Crystal & Symmetry & Method & Remark & Formation energy [eV per atom] \\
\hline
C2 Cr1 Ti1 & R-3m & MS2 & doubtful: it includes the strain energy of another functional's geometry & -0.29 \\
Al2 As2 In1 Sb1 & I-4m2 & r²SCAN & - & -0.41 \\
Al2 As1 Ga1 P2 & I-4m2 & PBEsol+D3(BJ) & doubtful: it includes the strain energy of another functional's geometry & -0.40 \\
Si5 Sn1 & I-4m2 & LDA & - & 0.10 \\